Ru3Si [P4/mmm]; derived from the RPA on the volume (on r2SCAN's orbitals); density by the RPA: 10.47 g/cm³
BaSrCrRuO₆ [P6₃mc, no. 186]; r²SCAN; density: 6.14 g/cm³; cohesive energy: 5.47 eV/atom
Zn₂ZrS₄ [P3m1, no. 156]; r2SCAN+rVV10; formation energy: -1.30 eV/atom
TiTcO₄ [I4̄m2, no. 119]; a test of r2SCAN+U's magnetic order (no splitting calculated) (remark: not an altermagnet); mean altermagnetic splitting in HSE06: 0.000 eV
Co₂ZrSi [Fm3̄m, no. 225]; r²SCAN; magnetic moment: 0.50 μB/atom
NiPdF₄ [P1̄, no. 2]; r2SCAN+U; density: 5.28 g/cm³; energy above competing phases: 87 meV/atom
Mo₅O₁₄ [P2/m, no. 10]; r2SCAN+U; volume: 15.0 Å³/atom
Ruddlesden-Popper Sr₂HfO₄ [I4/mmm, no. 139]; r²SCAN; density: 6.51 g/cm³; energy above competing phases: 25 meV/atom; cohesive energy: 6.48 eV/atom
Co₂VSi [P6₃/mmc, no. 194]; r²SCAN (remark: the magnetic order is undecided); largest atomic moment: 0.49 μB; magnetisation: 0.00 T; size of the spin polarisation at Fermi level: 0.00 %; lead of parallel spins over the best other order: -3 meV per magnetic atom
LiMn₅Te₆ [P3̄1m, no. 162]; r²SCAN; density: 6.01 g/cm³; energy above competing phases: 50 meV/atom; cohesive energy: 3.22 eV/atom; states at Fermi level: 0.47 per eV per atom
Ta₂S₅ [C2/m, no. 12]; r²SCAN; formation energy: -1.05 eV/atom
PbAl₂O₄ [Ama2, no. 40]; r²SCAN; formation energy: -2.71 eV/atom